M05 run on Sr5S4Se (C2/m), As_S center (site 2 of 2), substituted fraction x = 1/12 finished: calculated occupied-unoccupied gap = 2.034 eV, total spin moment ms of the cell = 1 μ_B, maximum local spin moment = 0.325 μ_B
MS-B86bl run on antiperovskite Sr3SnO (Pm-3m), Y_Sr center, substituted fraction x = 1/21 finished: calculated occupied-unoccupied gap = 0.000 eV
vdW-DF2 run on Sc3PdAg3O8 (C2/m), Cd substituting for Ag (site 2 of 2), 1 in 6 finished: calculated occupied-unoccupied gap = 0.000 eV
hybrid DFT (HSE06) run on GeBiTe3 (P-1), P_Ge center, substituted fraction x = 1/6 finished: calculated occupied-unoccupied gap = 0.000 eV
hybrid DFT (HSE06) run on Zr4CoAg (P4/mcc) finished: calculated occupied-unoccupied gap = 0.000 eV
DFT-LDA run on Cu2NiSnO4 (P2/m) finished: calculated occupied-unoccupied gap = 0.138 eV
BEEF-vdW run on Sn2WMoS8 (P-6m2), Cl substituting for S (site 2 of 4), 3.12% Cl finished: calculated occupied-unoccupied gap = 0.000 eV
vdW-DF2 run on Nb4AsP3 (Pm), neutral V_Nb center (site 6 of 8), calculated in a cell of 32 atoms finished: calculated occupied-unoccupied gap = 0.000 eV
hybrid DFT (HSE06) run on CaZnSb2 (C2/m), Ag substituting for Zn, 1 in 8 finished: calculated occupied-unoccupied gap = 0.000 eV
hybrid DFT (HSE06) run on In7GaSe8, neutral Se_In center (site 1 of 3) in a sheet, calculated in a cell of 32 atoms finished: calculated occupied-unoccupied gap = 1.215 eV, total spin moment ms of the cell = 1 μ_B, maximum local spin moment = 0.392 μ_B
DFT (r2SCAN) run on UNi5 (F-43m), Fe substituting for Ni (16-fold site), 1 in 20 (remark: doubtful: the moment doesn't fit the electron count, so bands are partly filled on this k-mesh) finished: calculated occupied-unoccupied gap = 0.000 eV
hybrid DFT (HSE06) run on CuGeF6 (P-1) finished: calculated occupied-unoccupied gap = 4.591 eV, maximum local spin moment = 0.866 μ_B
DFT (PBEsol) run on Sc6AlN7 (R-3) finished: calculated occupied-unoccupied gap = 0.086 eV
DFT (r2SCAN) run on rock salt tin monoselenide, Co_Sn center, dopant: Co, 12.5% (remark: doubtful: the cell isn't fully relaxed) finished: calculated occupied-unoccupied gap = 0.000 eV
hybrid DFT (HSE06) run on Ge5S2SeTe2 (P1), neutral V_Ge center (site 4 of 5), calculated in a cell of 50 atoms finished: calculated occupied-unoccupied gap = 0.000 eV
hybrid DFT (HSE06) run on YPd3Se4 (Pm-3n), neutral H_i center, calculated in a cell of 32 atoms finished: calculated occupied-unoccupied gap = 0.000 eV